r2SCAN+rVV10 gives the 180° polarization domain wall on (10-10) in wurtzite-structure SiC (IDB* zigzag inversion domain boundary, -2% biaxial strain perpendicular to the c axis) (remark: this method missed its lab check) an expansion across the wall of 2 pm.
r2SCAN+rVV10 predicts that the 180° polarization domain wall on (10-10) in wurtzite-structure MgTe (IDB* zigzag inversion domain boundary, +3% biaxial strain perpendicular to the c axis) (remark: this method missed its lab check) has an expansion across the wall of 7 pm.
r2SCAN+rVV10 gives the 180° polarization domain wall on (10-10) in wurtzite-structure GaN (IDB* zigzag inversion domain boundary, -1% biaxial strain perpendicular to the c axis) (remark: this method missed its lab check) an expansion across the wall of 4 pm.
r2SCAN+rVV10 gives the 180° polarization domain wall on (31-40) in wurtzite-structure AlN (stepped IDB* (a kink each 3½ cells), propagating through movement of those kinks) (remark: this method missed its lab check) an expansion across the wall of 3 pm.
r2SCAN+rVV10 predicts that the 180° domain wall on (11-20) in wurtzite InN (the armchair inversion boundary, at -2% biaxial strain across the polar axis) (remark: this method missed its lab check; one structure has almost no gap) has an expansion across the wall of 8 pm.
r2SCAN+rVV10 gives the 180° domain wall on (31-40) in wurtzite ZnS (an IDB* with a kink every 3½ cells, whose step moves those kinks, at +4% biaxial strain across the polar axis) (remark: this method missed its lab check) an expansion across the wall of 9 pm.
r2SCAN+rVV10 predicts that the 180° polarization domain wall on (31-40) in wurtzite-structure BN (stepped IDB* (a kink each 3½ cells), propagating through movement of those kinks) (remark: this method missed its lab check) has an expansion across the wall of 3 pm.
r2SCAN+rVV10 predicts that the 180° polarization domain wall on (31-40) in wurtzite-structure ZnO (IDB* structure, kink-kink separation 3.5 cells, kink-mediated wall motion using the existing kinks, ε$_{biax}$ = +3% (⊥ polar axis)) (remark: this method missed its lab check) has an expansion across the wall of 6 pm.